Computed values

The band of the antisymmetric Hf-Cl stretch of Cl bonded to Hf (one mode per cell) at the reacting site before the step O-HfCl3* + tBuOH → O-HfCl2(OtBu)* + HCl (earlier: HfCl4 binds at O-H and loses Cl as HCl) on α-cristobalite SiO₂(101) slab bearing 4.9 single silanols (≡Si-OH) per square nanometer of surface (slab model with a cell area of 1.6 nm²) was studied in GGA-PBEsol (remark: such values missed their lab check in r2SCAN+rVV10; less sure, as it couples to atoms that were held), where its harmonic wavenumber equals 348 1/cm.